formula & symmetry & case & theory & remark & result \\
\hline
HfZrO4 & Pc & F on O's site next to La on Hf's site, polar orthorhombic phase, Hf and Zr in alternate (001) planes, charge +1, spin 1/2, on the O site with 1 Hf and 2 Zr at a mean 2.11 Å, about C1 symmetry, nucleus: O with 1 O at 2.07 Å, 2 Hf at 2.20 to 2.25 Å and 2 Zr at 2.21 to 2.35 Å, 2.07 Å from the atom with the most spin & DD-PBE0 on HSE06 geometries & a lower, rearranged state exists & isotropic ¹⁷O hyperfine coupling a -67.6 MHz; axial ¹⁷O hyperfine coupling b (A∥ = a + 2b) -66.4 MHz; quadrupole coupling eQVzz/h of ¹⁷O -6.38 MHz; net spin on the atom (in its Voronoi cell) 0.405 electrons \\
Ta(110) clean surface & - & reaction AlHMe2 → AlMe2* + H* (dissociative adsorption), 1.23 nm² cell & RPBE//r²SCAN+rVV10 & not checked against measurements & reaction energy (from the separated reactants to the product) -2.20 eV \\
cubic CaO & Fm$\bar{3}$m & in shear on (001) along [110], other stresses relaxed & r²SCAN & on a k-mesh that may miss the band edges & calculated band gap (at 0% shear strain) 4.20 eV; calculated band gap (at 1.4% shear strain) 4.17 eV; calculated band gap (at 3.5% shear strain) 4.13 eV; calculated band gap (at 7% shear strain) 4.04 eV; calculated band gap (at 10.5% shear strain) 3.94 eV; calculated band gap (at 14% shear strain) 3.84 eV \\
Ga_Si defect 5.0 Å beneath the Si/Ti-terminated (210) surface of TiSi & - & axes b < c < a & rev-vdW-DF2 & - & height of Ga above the clean surface's top atoms -4.97 Å; displacement of Ga from the lattice site 0.05 Å; distance from Ga to the nearest Si 2.43 Å; distance from Ga to the nearest Ti 2.57 Å; Bader charge of Ga -0.89 e; largest displacement of a host atom 0.07 Å \\
cubic Al$_{3}$InP$_{4}$ & P$\bar{4}$3m & substitutional La impurity at the Al site (La$_{\mathrm{Al}}$), an ordered alloy & HSE & - & distance from the La atom to its nearest neighbour, P (charge +1) 2.75 Å; displacement of the La atom from the lattice site (charge +1) 0.41 Å; distance from the La atom to its nearest neighbour, P (charge 0) 2.77 Å; displacement of the La atom from the lattice site (charge 0) 0.07 Å \\
trigonal Al$_{3}$Ni$_{2}$ & P$\bar{3}$m1 & substitutional Co impurity at the Al site (Co$_{\mathrm{Al}}$), the lowest of the inequivalent sites & optB86b-vdW on r²SCAN geometries & not checked against measurements & solution energy (against bulk Co and bulk Al) 2.10 eV \\
bare monoclinic-phase ZrO$_{2}$ ($\bar{1}$11) substrate & - & Mg atom (bonded to 3 C, and to 3 O of the surface) of intact adsorbed MgCp2, coverage 0.75 per nm² & PBEsol ΔSCF on r²SCAN+rVV10 geometries & not checked against measurements; partly dissociated, with a bond stretched by over 18% & core-level Mg 2p3/2 binding-energy shift (relative to Mg bonded to 10 C in gaseous MgCp2) -1.47 eV \\
tetragonal perovskite O$_{3}$PbTi & - & substitutional N impurity at the O site (N$_{\mathrm{O}}$), on the 2c site with 2 Ti neighbours at a mean 1.97 Å, with the pure elements as reservoirs & HSE & an unsure finite-size correction; not checked against measurements & formation energy with Fermi level at valence band top (charge +5) 1.78 eV \\
reaction RuCp2* → Ru(cyclo[CCHCHCHCH])(Cp)* + H* on Ru(10-15) precovered with 11.8 H per nm² & - & 1.69 nm² cell & harmonic transition-state theory on optB88-vdW//rev-vdW-DF2 & the same calculation in rev-vdW-DF2 missed its lab check on clean surfaces' barriers; an adsorbate's ring lies on the surface, and has nearly left its metal; may be too fast, as any rise to the separated fragments isn't counted & log10 of the forward rate constant in s⁻¹ (200 °C) 8.6; log10 of the forward rate constant in s⁻¹ (300 °C) 9.4; log10 of the forward rate constant in s⁻¹ (400 °C) 10.0 \\
F-modified W(110) (4.7 F nm⁻² added to the bare surface) & - & recoil ejection of WF from the surface, kick along the outward normal to the group WF as a whole with ligands that it shared with its neighbours, which has 10 W-W, 1 W-F and 1 F-W bonds to the surface and whose W lies 1.52 Å below the highest atom, 0.85 nm² cell at 0 K & RPBE on r²SCAN geometries & the same calculation in r2SCAN missed its lab check on differences between elements' cohesive energies & frozen-atom removal energy (to take neutral WF far away with every atom frozen) 8.66 eV \\
the Si adatom on Si-terminated C49 ZrSi2(130) & - & ideal cut, lowest-energy termination & r²SCAN & this method missed its lab check on pure metals' adatoms; a lower path may exist; this ideal face wouldn't be stable in equilibrium & migration barrier (along [001]) 0.86 eV; migration barrier (across [001]) 1.41 eV; migration barrier counted from the lowest metastable state on its path (across [001]) 1.30 eV \\
hexagonal NTa & P$\bar{6}$2m & diffusion of interstitial Si & HSE06 on r²SCAN geometries & not checked against measurements; a lower path may be missing; a hybrid on so coarse a k-mesh is unreliable in a metal & migration barrier (along [001]) 3.56 eV \\
zinc-blende CdTe & - & substitutional P impurity at the Te site adjacent to the Te vacancy (P$_{\mathrm{Te}}$–V$_{\mathrm{Te}}$), charge +1, Cs symmetry, local vibrational mode: the 3rd highest of 4 found about its light atoms, mainly a stretch of Cd-P & PBEsol at r²SCAN's lattice & - & harmonic wavenumber (64-site cell, one k-point) 271 cm-1 \\
(100)-oriented cubic BeSe surface & F$\bar{4}$3m & 18.1 Å slab, relaxed in the 1×1 cell, cut between atomic planes 1.29 Å apart, with Se outermost on one side and Be on the other, on the side cut with Se outermost, for the outermost Se atom & r²SCAN & may depend on the slab's thickness & outward displacement from the bulk site -0.03 Å; lateral displacement from the bulk site 0.00 Å; Bader charge -0.92 e; shortest Se-Be distance 2.209 Å; atomic magnetic moment 0.04 μB \\
reaction IrCp(CO)2* → Ir(cyclo[CCHCHCHCH])(CO)2* + H* on Ir(211) precovered with 5.5 H per nm² & - & 1.82 nm² cell & r²SCAN+rVV10//rev-vdW-DF2 & the same calculation in rev-vdW-DF2 missed its lab check on clean surfaces' barriers; an adsorbate's ring lies on the surface, and has nearly left its metal & activation barrier from the adsorbed reactant 0.72 eV \\
sapphire (Al$_{2}$O$_{3}$) & - & substitutional La impurity at the Al site adjacent to the O vacancy (La$_{\mathrm{Al}}$–V$_{\mathrm{O}}$), net spin 1 μB at charge +1 and 0 μB at charge 0 & r²SCAN + one-dimensional multiphonon theory with HSE06 coupling & other routes probably dominate; such values missed their lab check badly, and real capture can be far faster & direct multiphonon capture cross-section at 300 K (electron capture at charge +1) 5.5e-18 cm² \\
amorphous gallium-zinc oxide (5:1 Ga:Zn) & - & Zn atom (with a share of the trapped electrons; neighbours O at 1.93, 2.00 and 2.12 Å; nearest metal Ga at 2.58 Å; 1.67 Å from the defect) at an O vacancy with one H 2.4 Å away (charge -1; as H on metal; the missing O was bonded to 2 Ga and 1 Zn; the metals nearest to the vacant site are Ga at 1.5 Å, Zn at 1.7 Å, Ga at 2.1 Å, Ga at 2.6 Å and Ga at 2.9 Å) & LAK on r²SCAN geometries & such values missed their lab check; a learned potential made the glass; metals trap two of the electrons; the sign means little, as η is near 1 & quadrupole coupling C_Q of ⁶⁷Zn 13.5 MHz; field-gradient asymmetry η 1 \\
N replacing O near the interface of an amorphous HfO$_{2}$ layer on amorphous InGaZn$_{4}$O$_{7}$ & - & 2.9 Å into the amorphous InGaZn4O7 from interface 2, at a site bonded to 1 Ga + 3 Zn & HSE & one site in one model; includes a wider rearrangement of the stack; not converged with the cell's size; its depth differs with its charge; this method missed its lab check & transition level above valence band of amorphous InGaZn4O7 (+5/+4) 1.04 eV; transition level below conduction band of amorphous InGaZn4O7 (+5/+4) 1.43 eV; transition level above valence band of amorphous HfO2 (+5/+4) 1.07 eV; transition level below conduction band of amorphous HfO2 (+5/+4) 4.49 eV \\
MFM capacitor at V = 0 (film: Pca21 HfO$_{2}$ (001), both electrodes: Cu (111)) & - & 8 cation planes thick, fcc Cu strained to fit the film, abrupt single-domain model, polarization counted from cubic fluorite & PBEsol on r²SCAN+rVV10 geometries & the same calculation in r2SCAN+rVV10 missed its lab check; the electrode is strained by up to 5.3%; includes any change in the interface's bonding & change in the electron barrier on polarization switching (pointing away from the electrode minus toward it) -0.57 eV \\
N_O defect in a-In-Ga-O (In/Ga = 1/5) & - & mean over sites & HSE06 (relaxed in HSE06) & a learned potential made the glass; not checked against measurements, and a related check on crystals missed; the sites that gave a value needn't be typical & reaction energy of filling the O vacancy (negative if favourable) (from ½N2, charge +2 when empty and -1 when filled, Fermi level at the conduction band minimum) -1.45 eV \\
Si(110), with one H on each top Si atom & - & etch step (*Si)Si(OH)3 + H2O(g) + H2O(g) → *SiH + H2O(g) + Si(OH)4(g) (H2O breaking the last Si-Si back bond, with a second H2O as the proton's relay; once the site has reacted with 2 H2O), 1.25 nm² cell & HSE06-D3(BJ)//r²SCAN+rVV10 with a ωB97M-V cluster correction & r2SCAN+rVV10 missed its lab check on barriers; a lower path may exist; in some methods the barrier is that of a needless saddle; the relay never takes the proton & activation barrier (from an intermediate) 1.34 eV; transition-state energy (relative to the separated reactants) 0.35 eV; overall barrier (largest rise from any state to a later one, desorption included) 1.34 eV \\
amorphous gallium-zinc oxide (1:5 Ga:Zn) & - & O atom (bonded to 3 Zn; 3.47 Å from the defect) at interstitial H (charge +1; as a hydroxyl; nearest metals Zn at 2.4 Å, Zn at 2.5 Å, Zn at 2.6 Å, Zn at 2.8 Å and Zn at 2.8 Å) & HSE06 on r²SCAN geometries & such values missed their lab check; a learned potential made the glass & quadrupole coupling C_Q of ¹⁷O 5.33 MHz \\
hexagonal Zr & P6$_{3}$/mmc & diffusion of interstitial Zn & RPBE on r²SCAN geometries & the same calculation in r2SCAN missed its lab check; a lower path may be missing & energy of the highest saddle above the substitutional guest 2.20 eV \\
bond-breaking step MoO$_{2}$Cl$_{2}$* → MoOCl$_{2}$* + O* on silicon-precovered molybdenum (321), 5.4 Si nm⁻² & - & 1.11 nm² cell & rev-vdW-DF2 & - & Mo-O distance in the transition state (breaking bond) 2.51 Å; magnitude of the transition state's imaginary frequency (rigid slab) 93 cm-1; net Bader charge on the adsorbate in the transition state -2.29 e; zero-point correction to the forward barrier -0.02 eV \\
zinc-blende GaP & F$\bar{4}$3m & substitutional Te impurity at the P site adjacent to the P vacancy (Te$_{\mathrm{P}}$–V$_{\mathrm{P}}$), charge +2, atom: Te with 4 Ga at 2.63 to 2.82 Å, part of the defect & r²SCAN & - & Bader charge of Te (ground state) -0.47 e \\
a C dangling bond (backed by three Si, a C adatom on the hollow site) near the interface of SiO2 on the polar faces of 4H-SiC (model 3) & - & 0.5 Å into the amorphous SiO2 from interface 1, the Si face, (0001), of 4H-SiC against SiO2, total charge 0, reaction: C• + H2 → C-H + H & RPBE + transition-state theory with a kT/h prefactor & one path at one site in one model; the products have a lower arrangement; no saddle lies above both ends; the same calculation in HSE06 missed its lab check & log10 of the zero-point-corrected reverse rate per second (at 125 °C) 10.4; log10 of the zero-point-corrected reverse rate per second (at 400 °C) 11.6 \\
Mg at the Σ9 (114)[1-10] symmetric tilt grain boundary in fcc Rh & - & 0.82 solute atoms per nm² & RPBE & the same calculation in r2SCAN missed its lab check & segregation energy from its most stable site in bulk Rh (negative if bound) (most stable site) -0.63 eV \\
protolytic elimination of CH$_{4}$ from Al(CH$_{3}$)$_{3}$ + CH$_{3}$CH$_{2}$OH to form Al(CH$_{3}$CH$_{2}$O)(CH$_{3}$)$_{2}$ in the gas phase & - & - & ωB97M-V//ωB97X-D3(BJ) & - & reaction enthalpy at 298 K -146.2 kJ/mol; Gibbs energy of reaction at 100 °C and 1 bar -138.1 kJ/mol; Gibbs energy of reaction at 200 °C and 1 bar -135.4 kJ/mol; Gibbs energy of reaction at 300 °C and 1 bar -132.5 kJ/mol; Gibbs energy of reaction at 400 °C and 1 bar -129.5 kJ/mol \\
MoO$_{2}$Cl$_{2}$* + H* → MoO$_{2}$Cl* + HCl* at the Si-terminated (110) facet of Mo$_{3}$Si with 14.8 H per nm² already preadsorbed & - & 1.35 nm² cell & RPBE//rev-vdW-DF2 & the layer rearranges into a higher form than its reference, and a lower one may exist & energy of the transition state less that on the clean surface, both relative to the gas 0.37 eV \\
amorphous In-Ga oxide (In:Ga = 2:1) & - & In atom (bonded to 6 O; 3.59 Å from the defect) at interstitial H (charge +1; as a hydroxyl; nearest metals In at 2.6 Å, In at 2.8 Å, In at 2.8 Å, Ga at 3.3 Å and In at 3.6 Å) & r²SCAN & such values missed their lab check, which had only other elements; a learned potential made the glass & quadrupole coupling C_Q of ¹¹⁵In 154 MHz; field-gradient asymmetry η 0.61 \\
Zn2 cluster adsorbed on clean TiC(100) & - & unreacted with the surface & r²SCAN+rVV10 & this method missed its lab check & energy of the heaped or upright form less the flat-lying form 0.71 eV \\
TS geometry for migration of atomic oxygen into the CoSi(100) surface terminated by both Co and Si & - & the most weakly bound atom of an adsorbed layer of 10.3 O atoms/nm² (8 per cell), with the others left on the surface, between its most stable site up to 2.15 Å deep and that 2.15 to 4.3 Å deep & rev-vdW-DF2 & - & height of O above the clean surface's top atoms -2.88 Å; distance from O to the nearest Si 1.68 Å; distance from O to the nearest Co 1.83 Å; distance from O to the nearest other O of the layer 4.36 Å; Bader charge of O -1.50 e \\